Simulation summary

RPBE//r2SCAN+rVV10 gives the reaction SiH4(g) → SiH3* + H* (dissociative adsorption) at the two atoms of one dimer (bare Si and bare Si) on otherwise H-covered Si(001)-2×1 (2.36 nm² cell) (remark: r2SCAN+rVV10 missed its lab check on barriers) a forward reaction barrier from the adsorbed state of 0.27 eV, a TS energy vs. separated reactants of 0.34 eV, a reverse barrier height E_b,rev of 2.14 eV and an effective energy barrier (largest climb from any state to any later state on the path) of 0.34 eV. RPBE//r2SCAN+rVV10 predicts that the reaction Hf-O-H* + InMe3 → Hf-O-InMe2* + CH4 (next cycle's ligand exchange; following O-H* + HfCl4 → O-HfCl3* + HCl and then O-HfCl3* + H2O → O-HfCl2(OH)* + HCl and then O-HfCl2(OH)* + H2O → O-HfCl(OH)2* + HCl and then O-HfCl(OH)2* + H2O → O-Hf(OH)3* + HCl; the grafted Hf is bonded to one O and one OH of the surface) on OH-terminated α-cristobalite SiO2(101), 4.9 single SiOH/nm² (1.63 nm² surface cell) (remark: r2SCAN+rVV10 missed its lab check on barriers) has a forward reaction barrier from the adsorbed state of 0.62 eV, a TS energy vs. separated reactants of 0.77 eV, a reverse barrier from the adsorbed products of 1.42 eV and an overall reaction barrier, maximum energy rise from any state to a subsequent state, including product desorption of 0.77 eV.